Task: estimate the r2SCAN result for a V_Ca (q = 0) center in CaAg8Zn4 (I4/mmm, tetragonal).
Answer: total magnetic moment change ΔM upon vacancy formation 0.00 μ_B

Task: estimate the HSE06 result for CaCuAs (P6_3/mmc, hexagonal).
Answer: calculated direct gap E_g^dir 1.21 eV and calculated band gap including spin-orbit coupling 0.45 eV

Q: What does the study of a defect (r²SCAN, against HSE06's band edges) give for Ni on Ge's site in Sn3GeO8 (Immm)?
A: The defect formation energy E_f (E_F at midgap, most favorable chemical potentials) is 1.90 eV and the defect formation energy E_f (most stable site, E_F at mid-gap, growth conditions favoring the defect) is 1.90 eV.

Q: What does r2SCAN give for the (111) face of NbV (Pm-3m, cubic)?
A: The WF is 3.82 eV.

Task: estimate the vdW-DF3-opt2 result for InGaSeS (P-3m1, trigonal).
Answer: vacuum-level shift from one side of a freestanding layer to the other 0.48 eV

Q: What does r2SCAN give for Sr8MgMn3Ge8O4S24 (I-4)?
A: The K_0 is 46 GPa.

Task: estimate the r2SCAN result for Ti12Ga8PN3 (R32, rhombohedral) (no spin).
Answer: formation energy from the elements -0.94 eV/atom

Q: What does RPBE give for the (110) surface of Nb2OF5 (I4/mmm) (slab: large)?
A: The E_ads of H2O (RPBE) is -0.97 eV.

Q: What does r²SCAN+rVV10 give for Dy2PtSn (P2_1/m, monoclinic)?
A: The formation energy from the elements is -1.14 eV/atom.

Q: What does r2SCAN give for the (110) face of K4SnO4 (P-1, triclinic) (remark: perhaps lowered by a distortion)?
A: The surface energy γ is 0.38 J/m².

Task: estimate the r²SCAN+rVV10 result for TlTmS2 (R-3m, rhombohedral).
Answer: formation energy from the elements -1.74 eV/atom

Q: What does r²SCANh give for Sr16Ge15RuO48 (Fm-3m, cubic) (remark: the magnetic order is undecided)?
A: The magnetic moment is 0.03 μB/atom.

Task: estimate the r²SCAN+U result for Ni2O3 (R-3c, rhombohedral).
Answer: formation energy from the elements -0.94 eV/atom
In the lab, Ni2O3 (phase not stated) shows a formation enthalpy of -489.5 kJ/mol.

Q: What does r2SCAN give for the (113) face of Cu6FeTiSe8 (P-42m, tetragonal)?
A: The surface energy γ is 0.51 J/m².

Task: estimate the r²SCAN+rVV10 result for AlS (R-3m, rhombohedral).
Answer: separation between the STH level and the top of the valence band 0.83 eV and stabilisation energy of the self-trapped hole relative to the delocalised hole 0.15 eV

Q: What does r2SCAN give for a dilute As solute in W3Mo (Fm-3m)?
A: The E_sol(As) is 1.19 eV, the dissolution energy of arsenic at saturation is 1.88 eV, the As solute misfit volume ΔV is -1.5 Å3 and the As–vacancy binding energy is 0.67 eV.